Simulation summary

The reaction O-Zr(NMe2)3* + H2O → O-Zr(NMe2)2(OH)* + HNMe2 (co-reactant's ligand exchange; following O-H* + Zr(NMe2)4 → O-Zr(NMe2)3* + HNMe2; the grafted Zr is bonded to one O and two OH of the surface) on hydroxylated α-Al2O3(0001), with 15.3 bridging OH per nm² (1.37 nm² cell) was studied in transition-state theory on RPBE//r2SCAN+rVV10 (remark: r2SCAN+rVV10 missed its lab check on barriers; a lower path may exist), where its log10 of the rate constant of crossing the barrier in s⁻¹ (from an intermediate, 100 °C) equals 3.8, its log10 of the rate constant of crossing the barrier in s⁻¹ (from an intermediate, 200 °C) equals 5.4, its log10 of the rate constant of crossing the barrier in s⁻¹ (from an intermediate, 300 °C) equals 6.5 and its log10 of the rate constant of crossing the barrier in s⁻¹ (from an intermediate, 400 °C) equals 7.3.
the gas-phase ligand exchange Sn(CH3)4 + BH3 → SnH(CH3)3 + BH2CH3 was studied in r2SCAN-D4//ωB97X-D3(BJ) (remark: not checked against measurements), where its activation enthalpy at 298 K (from separated reactants, singlet path) equals 5.4 kJ/mol.
A C atom (bonded to 3 H and C) of intact adsorbed EtNH2 on bare Si(100), with buckled dimers (p(2×2)) (coverage 0.85 per nm²) was studied in PBEsol ΔSCF on r2SCAN+rVV10 geometries, where its core-level C 1s binding energy (from the vacuum level of the adsorbate-free surface, calibrated to one measured line) equals 290.79 eV.
layered hexagonal (held flat) Zn0.67Mg0.33O with Si on 4.17% of the cation sites and compensating vacancies on 4.17% of the cation sites (stress-free, one quasi-random Zn28Mg16Si2O48 cell) was studied in DFT-r2SCAN (remark: not checked against measurements), where its energy relative to the wurtzite phase equals 38.1 meV per formula unit.